DFT results

At the r²SCAN+rVV10 level, rock-salt lanthanum antimonide (Fm$\bar{3}$m) shows an average linear coefficient of thermal expansion (CTE) at 100 K of 7.7 ×10⁻⁶ K⁻¹, an average linear coefficient of thermal expansion (CTE) at 200 K of 9.1 ×10⁻⁶ K⁻¹, an average linear coefficient of thermal expansion (CTE) at 300 K of 9.4 ×10⁻⁶ K⁻¹, an average linear coefficient of thermal expansion (CTE) at 400 K of 9.5 ×10⁻⁶ K⁻¹, an average linear coefficient of thermal expansion (CTE) at 500 K of 9.5 ×10⁻⁶ K⁻¹ and an average linear coefficient of thermal expansion (CTE) at 700 K of 9.5 ×10⁻⁶ K⁻¹.